First-principles data

Calculations on cubic PbSe(100) on cubic NaBr(100) with r²SCAN+rVV10 yield a work of separation (WoS) of 0.510 J/m2, a closest atomic contact across the interface of 3.04 Å and an interface dipole of 0.356 eV.

Calculations on tetragonal Hf3Ge(110) on M-fergusonite PrNbO4(010) with r²SCAN+rVV10 (remark: this method failed a lab check: work of separation) yield a work of separation (WoS) of 2.26 J/m2.

With r²SCAN+rVV10, we obtain for tetragonal TaO2(100) on orthorhombic LaBO3(011), fit 2 (remark: this method failed a lab check: work of separation) a work of separation (WoS) of 0.703 J/m2.

With r²SCAN+rVV10, we obtain for tetragonal TaP(101) on B3 BeTe(100), fit 2 (remark: this method failed a lab check: work of separation) a work of separation (WoS) of 1.43 J/m2.

Calculations on HfO2(010) [Pbca] on rhombohedral Bi2Te2S(0001) with r²SCAN+rVV10 yield a work of separation (WoS) of 0.375 J/m2, a closest atomic contact across the interface of 2.93 Å and an interface dipole of 0.608 eV.

Calculations on tetragonal Ca2ZnN2(001) on kesterite-type Cu2ZnSnS4(001) with r²SCAN+rVV10 yield a work of separation (WoS) of 1.37 J/m2, a closest atomic contact across the interface of 1.96 Å and an interface dipole of -2.61 eV.

With r²SCAN+rVV10, we obtain for P4/mbm Hf3Ge2(100) on P4/mbm Hf3Si2(100) a work of separation (WoS) of 4.91 J/m2, a closest atomic contact across the interface of 2.53 Å and a contact potential difference of -0.761 eV.

With r²SCAN+rVV10, we obtain for hexagonal WC(10-10) on rhombohedral SrCN2(01-12) (remark: this method failed a lab check: work of separation) a work of separation (WoS) of 0.960 J/m2.

Calculations on a stack of two NbOCl2 monolayers with r²SCAN+rVV10 yield a reversible work of separation per unit interface area of 0.215 J/m2, a shear stiffness of 23.3 GPa/nm and a vertical distance between the layers' facing surface atoms of 2.35 Å.

Calculations on orthorhombic inverse perovskite Sr3SiO(100) on cubic GaAs(110) with r²SCAN+rVV10 yield a work of separation (WoS) of 0.852 J/m2, a closest atomic contact across the interface of 2.43 Å and an interface dipole of -2.15 eV.

Calculations on Fm-3m Na2S(111) on I-42d CuGaSe2(110), fit 2 with r²SCAN+rVV10 yield a work of separation (WoS) of 0.384 J/m2, a closest atomic contact across the interface of 2.32 Å and an interface dipole of -2.25 eV.

With r²SCAN+rVV10, we obtain for I4/mmm In(101) on I4/mcm Ta5Si3(101) a work of separation (WoS) of 2.56 J/m2, a closest atomic contact across the interface of 2.86 Å and a contact potential difference of 0.0662 eV.